- initially bare Ag(111), after adsorbing 10.4 N per nm², 0.86 nm² cell: r²SCAN+rVV10 (remark: a rebuilt layer, which a real surface needn't reach; from a provisional projection) mean ICOHP of the intact back bonds to Ag before the modification (surface Ag bonded to 2 N of the added atoms) -0.61 eV, mean ICOHP of the intact back bonds to Ag after the modification (surface Ag bonded to 2 N of the added atoms) -0.37 eV